Relaxed structures from a DFT study of CHC adsorbed on Al/Cu-terminated θ-CuAl2(101)

They can include metastable forms and reference structures, such as a clean host or a free molecule. Learned potentials proposed many of the starting structures, and made any amorphous part.

A slab (Al48C2Cu24H), relaxed in rev-vdW-DF2 with the first 30 atoms held:
75
Lattice="12.0884 0 0 -3.0221 11.6434 0 0 0 22.5" pbc="T T F"
Al 3.979 2.763 6
Al 10.023 2.763 6
Al 0.957 6.644 6
Al 7.001 6.644 6
Al -2.065 10.525 6
Al 3.979 10.525 6
Cu 0 1.254 6.348
Cu 6.044 1.254 6.348
Cu 3.022 5.135 6.348
Cu 9.066 5.135 6.348
Cu 0 9.016 6.348
Cu 6.044 9.016 6.348
Al 0.957 3.626 6.696
Al 7.001 3.626 6.696
Al 3.979 7.507 6.696
Al 10.023 7.507 6.696
Al 0.957 11.388 6.696
Al 7.001 11.388 6.696
Al 2.065 1.235 7.896
Al 8.11 1.235 7.896
Al -0.957 5.116 7.896
Al 5.088 5.116 7.896
Al 2.065 8.997 7.896
Al 8.11 8.997 7.896
Cu 3.022 3.607 8.244
Cu 9.066 3.607 8.244
Cu 0 7.488 8.244
Cu 6.044 7.488 8.244
Cu 3.022 11.369 8.244
Cu 9.066 11.369 8.244
Al 5.034 2.076 8.599
Al 11.123 2.096 8.58
Al 2.065 5.99 8.572
Al 8.079 5.957 8.573
Al -0.98 9.828 8.575
Al 5.071 9.843 8.595
Al 0.967 3.606 9.741
Al 10.033 7.435 9.72
Al 0.968 11.312 9.748
Al 7.001 11.325 9.729
Al 7.012 3.554 9.758
Al 3.998 7.453 9.772
Cu 9.069 2.044 10.137
Cu 0.003 5.936 10.127
Cu 6.03 5.914 10.142
Cu 9.046 9.777 10.132
Cu 2.938 2.036 10.212
Cu 3.019 9.819 10.168
Al 10.013 4.48 10.442
Al 0.954 0.433 10.486
Al 7.028 0.49 10.52
Al 3.983 4.382 10.498
Al 1.009 8.234 10.483
Al 7.016 8.214 10.489
Al 5.043 2 11.631
Al -0.992 9.663 11.628
Al 2.034 5.878 11.667
Al 8.055 5.866 11.656
Al 5.051 9.769 11.682
Al 10.88 2.266 11.796
Cu 3.084 0.367 12.021
Cu 6.063 4.303 12.027
Cu 0.03 4.386 12.028
Cu 3.066 8.176 12.04
Cu 9.089 8.152 12.01
Cu 9.14 0.449 12.057
C 0.267 0.953 12.335
Al -1.326 6.438 12.336
Al 7.726 10.188 12.288
Al 1.554 2.497 12.382
Al 7.686 2.509 12.353
Al 4.691 6.38 12.352
Al 1.643 10.2 12.376
C 11.253 0.386 13.029
H 11.141 0.561 14.109

A slab (Al48C2Cu24H), relaxed in rev-vdW-DF2 with the first 30 atoms held:
75
Lattice="12.0884 0 0 -3.0221 11.6434 0 0 0 22.5" pbc="T T F"
Al 3.979 2.763 6
Al 10.023 2.763 6
Al 0.957 6.644 6
Al 7.001 6.644 6
Al -2.065 10.525 6
Al 3.979 10.525 6
Cu 0 1.254 6.348
Cu 6.044 1.254 6.348
Cu 3.022 5.135 6.348
Cu 9.066 5.135 6.348
Cu 0 9.016 6.348
Cu 6.044 9.016 6.348
Al 0.957 3.626 6.696
Al 7.001 3.626 6.696
Al 3.979 7.507 6.696
Al 10.023 7.507 6.696
Al 0.957 11.388 6.696
Al 7.001 11.388 6.696
Al 2.065 1.235 7.896
Al 8.11 1.235 7.896
Al -0.957 5.116 7.896
Al 5.088 5.116 7.896
Al 2.065 8.997 7.896
Al 8.11 8.997 7.896
Cu 3.022 3.607 8.244
Cu 9.066 3.607 8.244
Cu 0 7.488 8.244
Cu 6.044 7.488 8.244
Cu 3.022 11.369 8.244
Cu 9.066 11.369 8.244
Al 5.055 2.085 8.587
Al 11.142 2.096 8.592
Al 2.055 5.96 8.618
Al 8.105 5.956 8.57
Al -0.991 9.845 8.593
Al 5.065 9.844 8.588
Al 7.002 3.564 9.734
Al 6.977 11.332 9.747
Al 0.972 3.581 9.766
Al 3.993 7.434 9.801
Al 10.017 7.461 9.775
Al 0.967 11.329 9.764
Cu 3.007 2.05 10.144
Cu 9.065 2.051 10.125
Cu 6.04 5.91 10.117
Cu -0.016 5.945 10.174
Cu 3.028 9.81 10.153
Cu 9.031 9.821 10.172
Al 7.036 8.265 10.417
Al 0.966 0.514 10.511
Al 6.983 0.559 10.483
Al 10.123 4.323 10.464
Al 3.97 4.426 10.535
Al 0.989 8.24 10.528
Al 8.11 5.724 11.588
Al -0.986 9.767 11.622
Al 5.029 2.047 11.662
Al 11.094 1.989 11.701
Al 2.085 5.895 11.702
Al 5.002 9.862 11.846
Cu 3.065 0.43 12.03
Cu 9.034 0.494 12.009
Cu 6.042 4.369 12.037
Cu 0.051 4.305 12.051
Cu 3.075 8.188 12.052
Cu 9.062 8.162 12.083
Al 1.724 2.552 12.343
Al 7.7 2.582 12.338
Al -1.383 6.367 12.349
Al 7.952 10.688 12.325
Al 5.18 6.836 12.367
Al 1.666 10.261 12.373
C 6.502 8.364 12.457
C 7.468 8.979 13.274
H 7.554 8.734 14.34

A slab (Al48C2Cu24H), relaxed in rev-vdW-DF2 with the first 30 atoms held:
75
Lattice="12.0884 0 0 -3.0221 11.6434 0 0 0 22.5" pbc="T T F"
Al 3.979 2.763 6
Al 10.023 2.763 6
Al 0.957 6.644 6
Al 7.001 6.644 6
Al -2.065 10.525 6
Al 3.979 10.525 6
Cu 0 1.254 6.348
Cu 6.044 1.254 6.348
Cu 3.022 5.135 6.348
Cu 9.066 5.135 6.348
Cu 0 9.016 6.348
Cu 6.044 9.016 6.348
Al 0.957 3.626 6.696
Al 7.001 3.626 6.696
Al 3.979 7.507 6.696
Al 10.023 7.507 6.696
Al 0.957 11.388 6.696
Al 7.001 11.388 6.696
Al 2.065 1.235 7.896
Al 8.11 1.235 7.896
Al -0.957 5.116 7.896
Al 5.088 5.116 7.896
Al 2.065 8.997 7.896
Al 8.11 8.997 7.896
Cu 3.022 3.607 8.244
Cu 9.066 3.607 8.244
Cu 0 7.488 8.244
Cu 6.044 7.488 8.244
Cu 3.022 11.369 8.244
Cu 9.066 11.369 8.244
Al 5.098 2.1 8.594
Al 11.119 2.074 8.591
Al 2.058 5.957 8.609
Al 8.065 5.954 8.583
Al -0.977 9.841 8.591
Al 5.085 9.857 8.593
Al 10.028 7.439 9.744
Al 3.974 7.489 9.7
Al 0.963 11.338 9.742
Al 0.968 3.557 9.761
Al 7.016 3.576 9.834
Al 7.026 11.32 9.762
Cu 3.013 2.049 10.144
Cu 9.063 2.025 10.138
Cu -0.005 5.922 10.144
Cu 3.004 9.816 10.124
Cu 9.05 9.796 10.141
Cu 6.007 5.921 10.208
Al 0.957 0.497 10.504
Al 7.054 0.454 10.474
Al 10.069 4.338 10.504
Al 4.014 4.374 10.518
Al 6.986 8.248 10.523
Al 0.936 8.284 10.487
Al 8.146 5.903 11.52
Al 5.075 1.939 11.582
Al 11.085 1.983 11.661
Al 2.026 5.903 11.662
Al 5.003 9.717 11.709
Al -1.013 9.774 11.661
Cu 3.031 0.437 12.026
Cu 9.113 0.367 12.032
Cu 0.037 4.307 12.036
Cu 9.109 8.186 12.029
Cu 2.946 8.25 12.006
Cu 6.147 4.248 12.174
Al 7.735 2.384 12.347
Al 1.656 2.508 12.35
Al -1.324 6.409 12.343
Al 4.67 6.644 12.259
Al 1.653 10.325 12.341
Al 7.711 10.237 12.354
C 5.373 5.563 13.711
C 5.908 4.643 14.352
H 6.271 3.996 15.131

A slab (Al48C2Cu24H), relaxed in rev-vdW-DF2 with the first 30 atoms held:
75
Lattice="12.0884 0 0 -3.0221 11.6434 0 0 0 22.5" pbc="T T F"
Al 3.979 2.763 6
Al 10.023 2.763 6
Al 0.957 6.644 6
Al 7.001 6.644 6
Al -2.065 10.525 6
Al 3.979 10.525 6
Cu 0 1.254 6.348
Cu 6.044 1.254 6.348
Cu 3.022 5.135 6.348
Cu 9.066 5.135 6.348
Cu 0 9.016 6.348
Cu 6.044 9.016 6.348
Al 0.957 3.626 6.696
Al 7.001 3.626 6.696
Al 3.979 7.507 6.696
Al 10.023 7.507 6.696
Al 0.957 11.388 6.696
Al 7.001 11.388 6.696
Al 2.065 1.235 7.896
Al 8.11 1.235 7.896
Al -0.957 5.116 7.896
Al 5.088 5.116 7.896
Al 2.065 8.997 7.896
Al 8.11 8.997 7.896
Cu 3.022 3.607 8.244
Cu 9.066 3.607 8.244
Cu 0 7.488 8.244
Cu 6.044 7.488 8.244
Cu 3.022 11.369 8.244
Cu 9.066 11.369 8.244
Al 5.043 2.073 8.583
Al 11.124 2.076 8.609
Al 2.063 5.976 8.593
Al 8.089 5.96 8.591
Al 5.075 9.836 8.591
Al -0.947 9.862 8.594
Al 0.952 3.608 9.7
Al 7.006 3.558 9.744
Al 10.029 7.456 9.742
Al 4.004 7.439 9.763
Al 0.972 11.338 9.834
Al 7.012 11.319 9.761
Cu 9.061 2.041 10.145
Cu -0.018 5.934 10.124
Cu 6.028 5.915 10.141
Cu 3.018 9.787 10.138
Cu 9.057 9.812 10.144
Cu 2.985 2.04 10.207
Al 0.991 0.494 10.518
Al 7.048 0.457 10.504
Al 3.964 4.367 10.523
Al 10.002 4.403 10.488
Al 1.01 8.216 10.474
Al 7.001 8.259 10.505
Al 5.124 2.022 11.52
Al -0.969 9.702 11.581
Al 11.094 2.023 11.662
Al 1.982 5.836 11.71
Al 8.053 5.893 11.661
Al 5.04 9.745 11.662
Cu 9.103 0.426 12.036
Cu 6.086 4.304 12.029
Cu -0.076 4.369 12.006
Cu 3.069 8.129 12.032
Cu 9.076 8.2 12.026
Cu 3.125 0.367 12.174
Al 7.742 2.528 12.343
Al 1.652 2.766 12.259
Al -1.369 6.444 12.341
Al 1.691 10.146 12.347
Al 7.701 10.271 12.35
Al 4.689 6.356 12.354
C 2.353 1.683 13.71
C 2.884 0.76 14.35
H 3.242 0.112 15.129

A slab (Al48C2Cu24H), relaxed in rev-vdW-DF2 with the first 30 atoms held:
75
Lattice="12.0884 0 0 -3.0221 11.6434 0 0 0 22.5" pbc="T T F"
Al 3.979 2.763 6
Al 10.023 2.763 6
Al 0.957 6.644 6
Al 7.001 6.644 6
Al -2.065 10.525 6
Al 3.979 10.525 6
Cu 0 1.254 6.348
Cu 6.044 1.254 6.348
Cu 3.022 5.135 6.348
Cu 9.066 5.135 6.348
Cu 0 9.016 6.348
Cu 6.044 9.016 6.348
Al 0.957 3.626 6.696
Al 7.001 3.626 6.696
Al 3.979 7.507 6.696
Al 10.023 7.507 6.696
Al 0.957 11.388 6.696
Al 7.001 11.388 6.696
Al 2.065 1.235 7.896
Al 8.11 1.235 7.896
Al -0.957 5.116 7.896
Al 5.088 5.116 7.896
Al 2.065 8.997 7.896
Al 8.11 8.997 7.896
Cu 3.022 3.607 8.244
Cu 9.066 3.607 8.244
Cu 0 7.488 8.244
Cu 6.044 7.488 8.244
Cu 3.022 11.369 8.244
Cu 9.066 11.369 8.244
Al 5.06 2.077 8.588
Al 11.116 2.075 8.613
Al 2.054 5.974 8.582
Al 8.085 5.957 8.582
Al 5.061 9.841 8.585
Al -0.945 9.858 8.601
Al 0.964 3.603 9.702
Al 7.006 3.562 9.738
Al 10.018 7.453 9.732
Al 3.995 7.441 9.75
Al 0.995 11.341 9.826
Al 7 11.32 9.755
Cu 9.034 2.034 10.146
Cu -0.031 5.929 10.125
Cu 6.021 5.912 10.134
Cu 3.01 9.793 10.148
Cu 9.047 9.81 10.14
Cu 3.007 2.026 10.184
Al 0.977 0.487 10.533
Al 6.94 0.512 10.545
Al 3.986 4.32 10.535
Al 9.999 4.397 10.487
Al 0.991 8.211 10.458
Al 6.991 8.258 10.495
Al 8.053 5.893 11.65
Al -1.005 9.666 11.609
Al 5.028 9.755 11.637
Al 11.065 2.02 11.675
Al 1.991 5.829 11.67
Al 5.022 2.05 11.799
Cu 9.065 0.425 12.028
Cu 6.096 4.319 12.024
Cu -0.08 4.371 12.014
Cu 3.064 8.12 12.019
Cu 9.044 8.193 12.022
Cu 3.043 0.282 12.115
Al 1.602 2.726 12.245
Al 7.743 2.552 12.348
Al 4.688 6.356 12.334
Al -1.375 6.457 12.33
Al 7.673 10.268 12.339
Al 1.614 10.063 12.361
C 2.936 1.966 13.425
C 4.087 1.456 13.698
H 4.686 1.129 14.543
